DFT results

* Co-decorated (11-21)[1-100] symmetric tilt grain boundary in hcp Ru, substitutional at Ru site, 4.77 solute atoms/nm²: PBEsol + Landauer transport (remark: the same calculation in r2SCAN missed its lab check on pure metals' clean boundaries; what a magnetic solute adds depends strongly on the functional; the functionals differ on the solute's moment; may not be converged) ΔRA relative to the clean boundary 0.031 fΩ m², resistance-area product 0.429 fΩ m², average electron reflection coefficient 40.1 %, specific Landauer conductance (per unit area) 0.9363 ×10¹⁵ S/m²
* O interstitial at the asymmetric Σ17 (1 -5 5)/(-7 -1 1) grain boundary in bcc Mo (misorientation 61.9°), site ranked 2 of 60 by stability with a machine-learned interatomic potential (1 = most stable), 0.71 solute atoms/nm²: r²SCAN + Landauer transport (remark: this method missed its lab check on pure metals' clean boundaries) ΔRA relative to the clean boundary 0.052 fΩ m², resistance-area product 1.00 fΩ m², electron reflection coefficient R (mean), (1 -5 5) side incidence 53.4 %, electron reflection coefficient R (mean), (-7 -1 1) side incidence 56.0 %, specific Landauer conductance (per unit area) 0.5447 ×10¹⁵ S/m²